Within the Boltzmann equation for a metal (on r2SCAN's electron-phonon coupling, with PBEsol's spin-orbit correction), HfZr<sub>2</sub>C<sub>2</sub> (C2/m) (spin-orbit: if heavy) is found to have a phonon-limited electrical resistivity at 300 K of 22.36 micro-ohm cm, a phonon-limited resistivity at 300 K along the most conductive direction (r2SCAN, with any spin-orbit correction) of 18.35 micro-ohm cm, a resistivity along the most resistive direction divided by that along the least resistive (r²SCAN, any spin-orbit correction included) of 1.74, an electron λ<sub>mfp</sub> (300 K, r2SCAN, any SOC correction applied) of 8.6 nm, a Drude momentum relaxation time of electrons at 300 K in r2SCAN, with any spin-orbit coupling correction included of 17.4 fs and an electrical resistivity of a square nanowire 8 nm wide at 300 K (r2SCAN, with any SOC correction) of 34.7 micro-ohm cm.